Simulation summary

crystal	symmetry	lab value	theory	result
Hf2ZnIn	P4/mmm	-	PET-MAD-S 1.6 (machine-learned potential)	elastic constant C44 70.28 GPa; Poisson's ratio (Hill average) 0.294; longitudinal speed of sound in a polycrystal 3.744 km/s; transverse speed of sound in a polycrystal 2.022 km/s; elastic Debye temperature 249.9 K
NaLi2As	R3m	-	MACE-MPA-0 (machine-learned potential)	elastic constant C44 8.25 GPa; Poisson's ratio (Hill average) 0.243; longitudinal speed of sound in a polycrystal 4.754 km/s; transverse speed of sound in a polycrystal 2.771 km/s; elastic Debye temperature 328.2 K
Cd2Ir	No. 225	-	GGA-PBEsol	elastic constant C44 25.00 GPa; Poisson's ratio (Hill average) 0.395; longitudinal speed of sound in a polycrystal 3.576 km/s; transverse speed of sound in a polycrystal 1.492 km/s; elastic Debye temperature 182.8 K
Ta5Mo	P-3m1	-	SevenNet-0 (machine-learned potential)	elastic constant C44 21.37 GPa; Poisson's ratio (Hill average) 0.455; longitudinal speed of sound in a polycrystal 3.835 km/s; transverse speed of sound in a polycrystal 1.098 km/s; elastic Debye temperature 142.8 K
AlLa2SrN	No. 123	-	MACE-MPA-0 (machine-learned potential)	elastic constant C44 37.65 GPa; Poisson's ratio (Hill average) 0.245; longitudinal speed of sound in a polycrystal 4.555 km/s; transverse speed of sound in a polycrystal 2.647 km/s; elastic Debye temperature 293.5 K
Li2CsAs	No. 166	-	PET-MAD-S 1.6 (machine-learned potential)	elastic constant C44 5.09 GPa; Poisson's ratio (Hill average) 0.216
CdSiBr6	No. 148	-	PET-MAD-S 1.6+D3(BJ) (machine-learned potential)	elastic constant C44 15.27 GPa; Poisson's ratio (Hill average) 0.291; longitudinal speed of sound in a polycrystal 3.323 km/s; transverse speed of sound in a polycrystal 1.804 km/s; elastic Debye temperature 201.4 K
AlHg2CuS4	No. 82	-	PET-OMAD-S (machine-learned potential)	elastic constant C44 31.63 GPa; Poisson's ratio (Hill average) 0.359; longitudinal speed of sound in a polycrystal 4.068 km/s; transverse speed of sound in a polycrystal 1.905 km/s; elastic Debye temperature 230.3 K
epsilon-Fe2N-type vanadium hemicarbide	-	VC0.5 (alloy, orthorhombic, Pbcn): Debye temperature = 490 K (calorimetric)	PET-OMAD-S (machine-learned potential)	elastic constant C44 127.9 GPa; Poisson's ratio (Hill average) 0.289; longitudinal speed of sound in a polycrystal 8.037 km/s; transverse speed of sound in a polycrystal 4.375 km/s; elastic Debye temperature 661.0 K
InV2N	No. 166	-	MACE-MPA-0 (machine-learned potential)	elastic constant C44 39.48 GPa; Poisson's ratio (Hill average) 0.312; longitudinal speed of sound in a polycrystal 5.115 km/s; transverse speed of sound in a polycrystal 2.671 km/s; elastic Debye temperature 379.1 K
Pd5ScS	No. 123	-	SevenNet-l3i5 (machine-learned potential)	elastic constant C44 32.07 GPa; Poisson's ratio (Hill average) 0.372; longitudinal speed of sound in a polycrystal 4.691 km/s; transverse speed of sound in a polycrystal 2.120 km/s; elastic Debye temperature 282.0 K
BaCaMg2	P4/mmm	-	MACE-MPA-0 (machine-learned potential)	elastic constant C44 19.84 GPa; Poisson's ratio (Hill average) 0.227; longitudinal speed of sound in a polycrystal 3.825 km/s; transverse speed of sound in a polycrystal 2.273 km/s; elastic Debye temperature 226.2 K